Simulation summary

According to r2SCAN, In_As near the HfO2/In-terminated InAs(001) interface (d = 8.2 Å from interface 1 on the InAs side, upper InAs (001) face with cation termination contacting HfO2, 4×In coordination) (remark: one site in one model; shallow levels aren't counted) has a stable charge state across the InAs band gap of 1 e.